Simulation summary

ScGaAl2N4 (Pm), +3% biaxial strain in the (010) plane | revPBE (remark: doubtful) | m_h* (harmonic average over directions): 1.344 m0
GaAl6SbAs6 (Imm2) | GFN1-xTB (tight binding) (remark: without LO-TO splitting) | maximum zone-center phonon frequency (no LO-TO splitting): 386 cm-1
AuCu₇O₄ (P2/m) | MACE-MPA-0+D3(BJ) (machine-learned potential) | lowest zone-center optical phonon frequency (negative if imaginary): 43.39 cm-1
AlN (Fm-3m) | PBE+D3 | orientationally averaged electronic relative permittivity ε_r,∞: 5.167 [experiment: AlN (P63mc): electronic permittivity = 4.6]